First-principles data

Zr3TiRh2 (P4mm) by DFT (r2SCAN) → distance between the nearest titanium and rhodium atoms 2.72 Å, distance between the nearest zirconium and rhodium atoms 2.83 Å
Mg2RhIn (P63/mmc) by DFT (r2SCAN) → distance between the nearest rhodium and indium atoms 2.67 Å, distance between the nearest magnesium and rhodium atoms 2.72 Å